Calculated properties

Crystal & Symmetry & System & Method & Remark & Result \\
\hline
In6GaBi & P4/mmm & In-site Hg (Hg(In)) (next to 4 Ga and 8 In), substituted fraction x = 1/24 & LDA & doubtful & near-Fermi-level density of states (DOS, window half-width ≈ 0.4 eV) 0.427 states/eV per atom \\
ZrTa3C4 & I4/mmm & - & OFR2 & - & near-Fermi-level density of states (DOS, window half-width ≈ 0.4 eV) 0.301 states/eV per atom \\
CaMgCu & P31m & - & TM & - & near-Fermi-level density of states (DOS, window half-width ≈ 0.4 eV) 0.609 states/eV per atom \\
Nb2MoVS8 & Imm2 & Bi substituting for S (site 1 of 4), 1 in 16 & rVV10 & - & near-Fermi-level density of states (DOS, window half-width ≈ 0.4 eV) 0.675 states/eV per atom \\
FeCoPtNi & I-4m2 & neutral Co vacancy (V(Co)), calculated in a cell of 32 atoms & r²SCAN & - & near-Fermi-level density of states (DOS, window half-width ≈ 0.4 eV) 0.716 states/eV per atom; spin polarisation in the vicinity of the Fermi level -60.30 %; net spin magnetisation per cell 46.36 μB; largest single-site spin moment (m_max) 3.228 μB \\
Hf5C3Sn2 & C2/m & neutral Sn vacancy (V(Sn)), calculated in a cell of 30 atoms & HSE & - & near-Fermi-level density of states (DOS, window half-width ≈ 0.4 eV) 0.303 states/eV per atom \\
HfZrTaTe4Se2 & Cm & - & rVV10 & - & near-Fermi-level density of states (DOS, window half-width ≈ 0.4 eV) 0.437 states/eV per atom; energy of mixing ΔE_mix (reference states: HfZrTaTe6 and HfZrTaSe6, both in space group Cm) 0.745 meV atom⁻¹ \\
1T-NbSe2 & P-3m1 & Sc substituting for Nb, 11.1% Sc & LDA & - & near-Fermi-level density of states (DOS, window half-width ≈ 0.4 eV) 0.533 states/eV per atom \\
Hf2ZrNbS8 & Pm & neutral S vacancy (V(S)) (site 1 of 8), calculated in a cell of 24 atoms & HISS & - & near-Fermi-level density of states (DOS, window half-width ≈ 0.4 eV) 0.258 states/eV per atom \\
TiW & Pmmn & - & OFR2 & - & near-Fermi-level density of states (DOS, window half-width ≈ 0.4 eV) 1.194 states/eV per atom \\
cubic Laves phase YbAl2 & - & Al-site Cd (Cd(Al)), substituted fraction x = 1/16 & r²SCAN & doubtful & near-Fermi-level density of states (DOS, window half-width ≈ 0.4 eV) 3.158 states/eV per atom \\
TiMoMn4 & F-43m & - & OFR2 & - & near-Fermi-level density of states (DOS, window half-width ≈ 0.4 eV) 1.403 states/eV per atom \\